First-principles data

HF adsorbed on α-cristobalite SiO2(101) with 4.9 Si-CH3 per nm², coverage 0.61 per nm², intact by RPBE-D3//r²SCAN+rVV10 (remark: not checked against measurements) → energy of adsorption, negative when adsorption is favorable -0.36 eV
Zr(NMe2)4 adsorbed on fluorinated α-Al2O3(0001), with 15.3 bridging F per nm², coverage 0.73 per nm², intact by RPBE-D3//r²SCAN+rVV10 (remark: not checked against measurements) → energy of adsorption, negative when adsorption is favorable -0.63 eV
CF₄ on the monoclinic HfO₂(1̄11) facet, hydroxylated with 2.3 terminal and 2.3 bridging OH per nm² and carrying 2.3 H₂O per nm², intact molecule, surface coverage 0.76 nm^-2 by RPBE-D3//r²SCAN+rVV10 (remark: not checked against measurements) → energy of adsorption, negative when adsorption is favorable -0.12 eV
trimethyl(pyrrolidino)silane adsorbed on Si(100)-(2×1), with one Cl on each dimer atom, intact molecule, surface coverage 0.85 nm^-2 by RPBE-D3//r²SCAN+rVV10 (remark: not checked against measurements) → energy of adsorption, negative when adsorption is favorable -0.51 eV